[r2SCAN meta-GGA] purple plague [Fm-3m, cubic], cleavage fracture on (110) planes, CaF2-type, interlayer spacing of 2.12 Å at the cleavage plane, mixed Au–Al termination on both faces: number of broken bonds per unit area = 31.4 per nm², longitudinal elastic constant normal to the plane = 183 GPa